Simulation summary

## titanium disilicide (TiSi2) in Fddd, vacancy-mediated migration of Fe, replacing titanium, with a titanium-site vacancy as its partner, axes labelled in order of increasing length a, b, c
PBEsol on r2SCAN geometries results
remark: the same calculation in r2SCAN missed its lab check; an upper bound; a lower path may be missing
Q at fixed vacancy concentration: 3.66 eV